crystal  system  theory  remark  electrostatic potential step (vacuum above minus below) [mV]  interlayer shear mode of rigid layers [cm-1]  interlayer breathing mode of rigid layers [cm-1]
bilayer of GaSe-type GaInS2 (S-In-Ga-S from the bottom) on PtSe2 in AbC AccA stacking  stacking listed bottom to top, anions in uppercase, layers strained to a common in-plane lattice constant  optB86b-vdW  not checked against measurements  416.9  15.9  25.9